[r²SCAN+rVV10] Mo(110) (clean surface), surface Mo atom (bonded to 10 Mo, and to O and S of the adsorbate; 0.2 Å above the adsorbate-free surface's top heavy atom) beside reacted SOCl2 (split into S (on Mo), O (on Mo) and 2 × Cl (on Mo)), coverage 0.89 per nm² (remark: other products may be lower): shortest Mo–Mo bond length = 2.67 angstrom, largest bond length d(Mo–Mo) = 3.18 angstrom, Mo–O(ads) bond length = 2.05 angstrom, Mo–S(ads) bond length = 2.76 angstrom